Simulation summary

detailed balance with unit sticking on rev-vdW-DF2 gives adsorbed NH3 on ε-TaN(10-11) (N termination) (remark: this method missed its lab check on binding energies) a log10 of the thermal desorption rate constant k_des in s⁻¹ at 200 °C of -1.3, a log10 of the thermal desorption rate constant k_des in s⁻¹ at 300 °C of 1.6 and a log10 of the thermal desorption rate constant k_des in s⁻¹ at 400 °C of 3.6.
r2SCAN+rVV10//rev-vdW-DF2 predicts that the reaction MoO2(NH)Cl2* → MoO2Cl2* + NH* on Mo/N-terminated β-Mo2N(001) (remark: the same calculation in rev-vdW-DF2 missed its lab check) has an activation barrier relative to the adsorbed reactant of 1.38 eV.
r2SCAN + a Boltzmann size-effect model gives Hf2PbC (P63/mmc) ((0001) top surface, current along [11-20], single crystal with fully diffuse surfaces) (remark: not checked against measurements; its bulk resistivity comes from a calculation that missed its lab check) a resistivity at 295 K for a film thickness of 5 nm of 16.1 micro-ohm cm, a resistivity at 295 K for a film thickness of 10 nm of 14.3 micro-ohm cm and a resistivity at 295 K for a film thickness of 20 nm of 13.3 micro-ohm cm.
PBEsol gives the band of the symmetric N-H stretch of NH2 bonded to Mo (one mode per cell) at the reacting site after the step O-MoCl4* + NH3 → O-MoCl3(NH2)* + HCl (earlier: MoCl5 binds at O-H and loses Cl as HCl) on Q³ α-cristobalite SiO2(101) surface (4.9 SiOH nm⁻²) (in-plane cell area of 1.6 nm²) (remark: not checked against measurements; the product may have lower forms) an IR intensity per cell with the field normal to the surface of 2.8 km/mol.
transition-state theory on rev-vdW-DF2//r2SCAN+rVV10 predicts that the reaction [C4H7O]* + Ru(tmm)(CO)3 → [C4H7O]Ru(tmm)(CO)2* + CO (Ru(tmm)(CO)3 = tricarbonyl(trimethylenemethane)ruthenium) at a full inhibitor layer of butanal (bound by butanal → C4H7O* + ½ H2; 5.9 per nm²), less one molecule per cell, on bare Mo(110) surface (in-plane cell area 1.54 nm², pressure of the gas 10 Pa) (remark: not checked against measurements; from a constrained structure, not a true saddle; the final products' energy is unknown; with estimated vibrations) has a log10 of net reaction events per site per second at 150 °C, disregarding competing reactions of -33.2, a log10 of net reaction events per site per second at 250 °C, disregarding competing reactions of -27.5 and a log10 of net reaction events per site per second at 350 °C, disregarding competing reactions of -23.5.
optB88-vdW//rev-vdW-DF2 predicts that the elementary step CH3CHC* + * → CH2CHC* + H* on θ-CuAl2(001) with Al termination (remark: not checked against measurements) has a reaction energy at infinite separation of the adsorbed species of 0.11 eV.
r2SCAN predicts that an O atom (neighbours Ga at 1.87 Å (which has 4 O), Ga at 1.93 Å (5 O), In at 2.09 Å (5 O); 2.91 Å from the defect) at an O vacancy holding one H (charge +1; as H on metal; the missing O was bonded to 2 In and 1 Ga; nearest metals Ga at 1.8 Å, In at 2.2 Å, In at 3.0 Å, Ga at 3.7 Å and Ga at 3.7 Å) in InGaZnO4 in the amorphous phase (remark: not checked against measurements; a learned potential made the glass; without the cell's charged background, about 0.2 eV higher per unit of positive charge; with the core hole its sign may differ) has an O 1s binding energy shift without final-state effects, relative to the O average in the defect-free film of 0.15 eV and an O 1s binding energy shift without final-state effects, relative to the same atom in the absence of the defect of 0.41 eV.
r2SCAN with semicore states gives an O atom (bonded to 3 Ga at 1.80 to 1.92 Å) (the higher in coupling of 2 such) in Ga2O3 in the amorphous phase (melt-quench model no. 2, without defects) (remark: such values missed their lab check; a learned potential made the glass) an electric quadrupole coupling constant C_Q of the O-17 nucleus of 4.95 MHz.
LAK on r2SCAN geometries predicts that a Zn atom (bonded to 4 O at 1.86 to 2.19 Å) in amorphous multicomponent oxide with In, Ga and Zn cations in a mole ratio of 3:1:2 (melt-quench model no. 7, without defects) (remark: such values missed their lab check; a learned potential made the glass) has a zinc-67 quadrupolar coupling C_Q of -32.9 MHz.
RPBE//rev-vdW-DF2 gives the reaction Nb(CO)4* → Nb(CO)3* + CO* on Si-terminated NbSi2(10-12) (remark: the surface itself rearranges) an activation barrier relative to the adsorbed reactant of 0.29 eV.
r2SCAN gives a free-standing (110) slab, 1.8 nm thick, of titanium nitride (Fm-3m, #225) (12-layer slab) (remark: magnetic here, unlike the bulk, perhaps spuriously; functionals differ widely on its moments) a N(EF) of 0.450 states/(eV atom).
r2SCAN+rVV10 predicts that a free-standing (100) film of 6 cation layers cut from polar orthorhombic (Pca21) HfO2 (polar axis c, with 1 × (O replaced by 2 F) on each face per 25 Å² cell) (remark: not checked against measurements; the k-mesh can miss a band edge) has an ionization energy averaged over both surfaces of 8.27 eV, a χ (mean of both faces) of 3.28 eV and a calculated band-gap energy (counting any surface states) of 4.99 eV.